Computed values

| Formula | Symmetry | Method | Result |
|---|---|---|---|
| C20H28CuNa2O26 | C2/m | r2SCAN+rVV10 | average Bader volume per Na atom 8.5 Å³; average Bader volume per Cu atom 9.1 Å³; average Bader volume per H atom 2.2 Å³; average Bader volume per C atom 7.5 Å³; average Bader volume per O atom 17.5 Å³ |
| AgO6RuSb | C2/c | r2SCAN | average Bader volume per Ag atom 15.8 Å³; average Bader volume per Ru atom 9.9 Å³; average Bader volume per Sb atom 9.2 Å³; average Bader volume per O atom 12.9 Å³ |
| Ge7Re3 | Cmcm | r2SCAN | average Bader volume per Re atom 17.4 Å³; average Bader volume per Ge atom 15.6 Å³ |
| CaP14Zn | Pnma | r2SCAN | average Bader volume per Ca atom 15.3 Å³; average Bader volume per Zn atom 14.9 Å³; average Bader volume per P atom 21.2 Å³ |
| BIrNi2Zn | P4/mmm | r2SCAN | average Bader volume per Ni atom 11.3 Å³; average Bader volume per Ir atom 18.0 Å³; average Bader volume per Zn atom 11.6 Å³; average Bader volume per B atom 6.2 Å³ |
| Ag2F7Sr2 | C2/m | r2SCAN | average Bader volume per Ag atom 20.4 Å³; average Bader volume per Sr atom 18.4 Å³; average Bader volume per F atom 17.6 Å³ |
| K3Hg4 | Immm | r2SCAN | average Bader volume per K atom 25.2 Å³; average Bader volume per Hg atom 45.0 Å³ |
| Co5Si3 | P63/mcm | r2SCAN | average Bader volume per Co atom 11.1 Å³; average Bader volume per Si atom 10.6 Å³ |
| HfRhPd2 | P4/mmm | r2SCAN | average Bader volume per Hf atom 12.2 Å³; average Bader volume per Rh atom 16.9 Å³; average Bader volume per Pd atom 16.4 Å³ |
| CoGeMgRh | F-43m | r2SCAN | average Bader volume per Mg atom 4.8 Å³; average Bader volume per Co atom 13.8 Å³; average Bader volume per Rh atom 19.4 Å³; average Bader volume per Ge atom 15.1 Å³ |
| MnRb2S6U2 | C2/m | r2SCAN+rVV10 | average Bader volume per Rb atom 28.3 Å³; average Bader volume per Mn atom 12.4 Å³; average Bader volume per U atom 19.5 Å³; average Bader volume per S atom 31.8 Å³ |
| Ag5Sn3 | Cmcm | r2SCAN | average Bader volume per Ag atom 19.3 Å³; average Bader volume per Sn atom 23.3 Å³ |